Computed values

Formula	Symmetry	Case	Method	Remark	Result
La2FeAlO6	R-3	neutral lanthanum-on-iron antisite (La_Fe), 40-atom supercell	r²SCAN	not the ground state	net spin magnetization integrated over the cell 15 μ_B; highest spin magnetic moment among all atomic sites 4.023 μ_B
ordered Ga0.25Al0.75As	P3m1	neutral vacancy on the aluminum sublattice (V_Al) (site 5 of 6), 64-atom supercell	GGA-PBEsol	doubtful	net spin magnetization integrated over the cell 1.036 μ_B